DFT results

| Crystal | Symmetry | System | Theory | Remark | Result |
|---|---|---|---|---|---|
| YTa4C5 | I4/m | - | DFT-r2SCAN | - | volume 11.8 Å³ per atom |
| Al8 Ca2 Fe9 | R-3m | - | DFT-r2SCAN | - | largest atomic moment 2.51 μB; magnetisation 0.00 T; size of the spin polarisation at Fermi level 0.00 %; lead of parallel spins over the best other order -7 meV per magnetic atom |
| Ti5V3B8C4 | R-3m | - | DFT-r2SCAN | - | density 4.97 g/cm³; energy above competing phases 36 meV/atom; cohesive energy 6.77 eV/atom; states at Fermi level 0.30 per eV per atom |
| Ca1 Ge2 Ru2 | P4/nmm | - | DFT-r2SCAN | - | mean energy of a set of vacancies 1.02 eV |
| Co3NiSi4 | Pm | - | DFT-r2SCAN | - | volume 11.5 Å³ per atom |
| B2 N2 Sn1 Zr4 | P-6m2 | - | DFT-r2SCAN | - | formation energy -1.27 eV per atom |
| (211)-oriented Co1 Ga1 Nb4 surface | P4/mcc | spin polarisation off | DFT-r2SCAN | - | surface energy 2.40 J/m² |
| Cu1 Rh1 Te2 | P-3m1 | spin polarisation off | r²SCAN+D4 | - | volume 21.0 Å³ per atom |
| C2 Sb1 Ta2 Ti2 | P63/mmc | - | DFT-r2SCAN | - | net magnetic moment 0.00 μB per atom |
| Hf1 Mn1 Si1 | P-62m | - | DFT-r2SCAN | - | density 9.22 g/cm³; cohesive energy 5.50 eV/atom; states at Fermi level 0.345 per eV per atom |
| rhombohedral lanthanum aluminium oxide | R-3c | ion: Cu, by: interstitial, directions: 1 | a search for hops corrected in HSE06 (with a learned potential, which alone relaxed some or all structures) | here with no correction for the supercell's size | migration barrier for interstitial Cu along the easiest path, by HSE06 1.06 eV |
| Zr9In4C6 | R-3m | - | DFT-r2SCAN | - | volume 16.9 Å³ per atom |
| (001)-oriented Al3 O6 V1 surface | P21/m | - | r²SCAN+U | - | surface energy 0.87 J/m² |
| O14 Rh1 Ru3 Tl4 | Pmma | - | DFT-r2SCAN | - | formation energy -1.02 eV per atom |
| Cs2 H6 Na1 Y1 | Fm-3m | - | PBE0 | - | theoretical least direct gap 4.72 eV; theoretical band gap with spin-orbit coupling 4.65 eV; density 3.22 g/cm³; energy above competing phases 68 meV/atom |
| Cs8 Pb1 Sn3 Te12 | C2 | - | HSE06+D3 | - | volume 40.1 Å³ per atom |